Simulation summary

With DFT-PBE, we obtain for La2Ir3Si3 (space group I-4m2) a shear modulus of 53.1 GPa and a Young's modulus (Y) of 142 GPa.